{"compound": "amorphous La2Si2O7", "system": "reaction La-O + CH3OH → La-OCH3 + H-O of one molecule with one La-O bond, at one 2.64 Å bond picked as typical, with the attacked La bonded to 8 O, and the leaving O to 1 Si and 3 La at angles of 94°, 98° and 113° to the bond", "method": "r2SCAN+rVV10", "remark": "a learned potential made the glass; other bonds change too", "zero-point energy correction to the pre-reaction complex energy (relative to the free gas and the empty glass) [eV]": 0.12, "zero-point correction to ETS, with the free gas and the empty glass as reference [eV]": 0.08, "zero-point vibrational energy correction to the reaction energy (isolated molecule and bare glass as reactants) [eV]": 0.12}
{"compound": "amorphous HfSiO4 network", "system": "reaction Hf-O + CH3OH → Hf-OCH3 + H-O of one molecule with one Hf-O bond, one typical site with d(Hf–O) = 2.11 Å, CN(attacked Hf) = 6 O, CN(leaving O) = 1 Si + 2 Hf, angles at O = 92° and 135° to this bond", "method": "r2SCAN+rVV10", "remark": "a learned potential made the glass", "zero-point energy correction to the pre-reaction complex energy (relative to the free gas and the empty glass) [eV]": 0.17}
{"compound": "amorphous GeSe2 network", "system": "reaction Se-Se + H2S → Se-SH + H-Se of one molecule with one Se-Se bond, one 2.34 Å Se–Se bond picked for a low transition state, attacked Se bonded to 1 Se and 1 Ge, leaving Se bonded to 1 Se and 1 Ge at 102° to the bond", "method": "r2SCAN+rVV10", "remark": "a learned potential made the glass", "zero-point energy correction to the pre-reaction complex energy (relative to the free gas and the empty glass) [eV]": 0.06, "zero-point vibrational energy correction to the reaction energy (isolated molecule and bare glass as reactants) [eV]": 0.05}
{"compound": "a-SiOCN (11 at.% H, Si40O40N18C10H14 supercell)", "system": "reaction Si-C + H2S → Si-SH + H-C of one molecule with one Si-C bond, at a representative 1.88 Å Si–C bond, attacked Si coordinated by 2 O, 1 N and 1 C, leaving C by 2 H and 2 Si at 106°, 106° and 129° to the bond", "method": "r2SCAN+rVV10", "remark": "the glass is a bond-switching model", "zero-point energy correction to the pre-reaction complex energy (relative to the free gas and the empty glass) [eV]": 0.11, "zero-point correction to ETS, with the free gas and the empty glass as reference [eV]": -0.01, "zero-point vibrational energy correction to the reaction energy (isolated molecule and bare glass as reactants) [eV]": 0.20}
{"compound": "amorphous GeSe", "system": "reaction Ge-Ge + HCl → Ge-Cl + H-Ge of one molecule with one Ge-Ge bond, at one 2.6 Å bond picked for a low transition state, with the attacked Ge bonded to 3 Se and 1 Ge, and the leaving Ge to 2 Se and 1 Ge at angles of 92° and 93° to the bond", "method": "r2SCAN+rVV10", "remark": "a learned potential made the glass", "zero-point energy correction to the pre-reaction complex energy (relative to the free gas and the empty glass) [eV]": 0.02}
{"compound": "amorphous InGaZnO4 network", "system": "reaction Ga-O + CH3OH → Ga-OCH3 + H-O of one molecule with one Ga-O bond, at a typical 1.86 Å Ga–O bond (attacked Ga with CN = 5 to O, leaving O bound to 2 Ga + 1 In + 1 Zn, angles 91°, 100° and 158° to the bond)", "method": "r2SCAN+rVV10", "remark": "a learned potential made the glass; other bonds change too; includes a lasting rearrangement of the glass", "zero-point energy correction to the pre-reaction complex energy (relative to the free gas and the empty glass) [eV]": 0.09}
{"compound": "amorphous As2Se3 network", "system": "reaction As-As + H2 → As-H + H-As of one molecule with one As-As bond, single 2.54 Å As–As bond, a low-TS choice, attacked As linked to 2 Se and 1 As, leaving As linked to 2 Se and 1 As at angles of 84° and 99° to the bond", "method": "r2SCAN+rVV10", "remark": "a learned potential made the glass", "zero-point energy correction to the pre-reaction complex energy (relative to the free gas and the empty glass) [eV]": 0.07, "zero-point vibrational energy correction to the reaction energy (isolated molecule and bare glass as reactants) [eV]": 0.14}
{"compound": "amorphous Y2Si2O7", "system": "reaction Si-O + NH3 → Si-NH2 + H-O of one molecule with one Si-O bond, at one 1.64 Å bond picked as typical, with the attacked Si bonded to 4 O, and the leaving O to 1 Si and 2 Y at angles of 121° and 128° to the bond", "method": "r2SCAN+rVV10", "remark": "a learned potential made the glass; other bonds change too", "zero-point energy correction to the pre-reaction complex energy (relative to the free gas and the empty glass) [eV]": 0.14, "zero-point vibrational energy correction to the reaction energy (isolated molecule and bare glass as reactants) [eV]": 0.13}
{"compound": "silicon oxycarbide (amorphous, 9 at% C, 0 at% H, model formula Si42C10O64)", "system": "reaction Si-C + HCl → Si-Cl + H-C of one molecule with one Si-C bond, at a 1.89 Å scissile bond chosen as representative, where the attacked silicon has 3 O and 1 C ligands and the leaving carbon binds 4 Si, its other bonds at 107°, 114° and 117° to this one", "method": "r2SCAN+rVV10", "remark": "the glass is a bond-switching model", "zero-point energy correction to the pre-reaction complex energy (relative to the free gas and the empty glass) [eV]": 0.08, "zero-point vibrational energy correction to the reaction energy (isolated molecule and bare glass as reactants) [eV]": 0.17}
{"compound": "hydrogenated amorphous SiCN with 21 atomic percent hydrogen (simulated as Si46N32C26H28)", "system": "reaction Si-C + H2 → Si-H + H-C of one molecule with one Si-C bond, for one representative 1.91 Å Si–C bond, attacked Si coordinated by 2 N and 2 C, leaving C by 1 H and 3 Si, at 97°, 112° and 127° to the breaking bond", "method": "r2SCAN+rVV10", "remark": "the glass is a bond-switching model; this glass's gap and easiest reactions may be those of defects", "zero-point energy correction to the pre-reaction complex energy (relative to the free gas and the empty glass) [eV]": 0.06, "zero-point vibrational energy correction to the reaction energy (isolated molecule and bare glass as reactants) [eV]": 0.31}
{"compound": "amorphous Zn2SiO4", "system": "reaction Zn-O + CH3OH → Zn-OCH3 + H-O of one molecule with one Zn-O bond, at one 2.05 Å bond picked for a low transition state and for a low product, with the attacked Zn bonded to 4 O, and the leaving O to 1 Si and 2 Zn at angles of 121° and 122° to the bond", "method": "r2SCAN+rVV10", "remark": "a learned potential made the glass; other bonds change too; the energy may include a settling of the glass", "zero-point energy correction to the pre-reaction complex energy (relative to the free gas and the empty glass) [eV]": 0.11, "zero-point correction to ETS, with the free gas and the empty glass as reference [eV]": -0.05, "zero-point vibrational energy correction to the reaction energy (isolated molecule and bare glass as reactants) [eV]": 0.07}
{"compound": "a-SiO2 with OH:Si = 1:6 (Si36O75H6 cell)", "system": "reaction Si-OH + CH3OH → Si-OCH3 + H2O of one molecule with one Si-OH bond, attack at Si with 4 O nearest neighbors, breaking a typical 1.61 Å bond to O, which has 1 H and 1 Si as neighbors and a bond angle of 123°", "method": "r2SCAN+rVV10", "remark": "the glass is a bond-switching model; other bonds change too", "zero-point energy correction to the pre-reaction complex energy (relative to the free gas and the empty glass) [eV]": 0.11}